| crystal | system | functional | N-O bond length in the transition state (breaking bond) [Å] | modulus of the imaginary harmonic frequency of the transition structure on a rigid slab [1/cm] | q_ads(TS), net Bader charge [e] | ΔZPE‡ (forward) [eV] |
|---|---|---|---|---|---|---|
| dissociation of adsorbed N2O into adsorbed N2 and O on Mo(110) at an EtCp precoverage of 2.3 nm⁻² | slab area 1.75 × 10⁻¹⁴ cm² per cell | rev-vdW-DF2 | 1.68 | 384 | -1.72 | -0.03 |